Computed values

bare rutile SnO2(110), ordered monolayer of the thiol C6H6S (R-SH → RS* + H*, R = phenyl, H* on a surface anion), 2.33 molecules per nm², 1 per cell; r²SCAN+rVV10 on rev-vdW-DF2 geometries (remark: not checked against measurements; sensitive to the slab's thickness); reaction energy per molecule (from the uncoated surface and the gas, negative if favourable): -2.55 eV
tetragonal P42/nmc ZrO₂ with La and W substituting 12.5% and 6.25% of the cations, respectively, zero stress, one Zr₂₆La₄W₂O₆₄ special quasirandom structure (SQS); HSE06 on r²SCAN+rVV10 geometries (remark: not checked against measurements; the tetragonal cell is distorted, and is tetragonal only on average); theoretical band gap (counting any defect levels): 4.4 eV
wurtzite AlN [P63mc], Au on Al's site, net spin 2 μB at charge 0 and 1 μB at charge -1; HISS; mass-weighted displacement ΔQ between the charge states (0/-1): 2.02 amu^½ Å; largest displacement of an atom between the charge states (0/-1): 0.13 Å
Cu(iPr-amd) adsorbed on Al-terminated θ-CuAl2(001), iPr-amd: N,N'-diisopropylacetamidinate; detailed balance with unit sticking on RPBE//rev-vdW-DF2 (remark: the same calculation in rev-vdW-DF2 missed its lab check on binding energies); log10 of the desorption rate constant in s⁻¹ (400 °C): -1.2
NF₃ on unpassivated, bare Cu(100), coverage 0.99 per nm², reacted: split into NF (on Cu) and 2 × F (on Cu), 2 F-N bonds opened; vdW-DF2 (remark: the same calculation in r2SCAN+rVV10 missed its lab check; other products may be lower); reactive adsorption energy from the gas (negative if exothermic): -5.09 eV
ligand-exchange intermediate for Ru(CH₃)₂Cl₂(g) + Al(CH₃)₃(g) → Ru(CH₃)₃Cl(g) + Al(CH₃)₂Cl(g), triplet spin state, new bonds formed and old bonds not yet broken; ωB97X-D3(BJ); Al-Cl distance (bond that the reaction forms): 2.19 Å; Al-Cl Mayer bond order (bond that the reaction forms): 0.79
hydrogen-passivated Ge(100)-2×1 surface with a single H on every dimer atom, surface Ge atom (bonded to H and 2 Ge, and to F of the adsorbate; level with the adsorbate-free surface's top heavy atom) beside reacted NF3 (split into F2N (on Ge) and F (on Ge)), adsorbate coverage of 0.78 per nm²; PBEsol ΔSCF on r²SCAN+rVV10 geometries (remark: a 3p hole stands in for the 3d one; other products may be lower); core-level Ge 3d5/2 binding energy (from the vacuum level of the adsorbate-free surface, calibrated to one measured line): 34.58 eV; core-level Ge 3d5/2 binding-energy shift (relative to the substrate's own line): 0.88 eV
gaseous BFI, name: fluoroiodoboron; binary-encounter-Bethe (BEB) theory on Hartree-Fock orbitals with an ωB97M-V threshold (remark: this method missed its lab check); peak total electron-impact ionization cross section: 7.62 Å²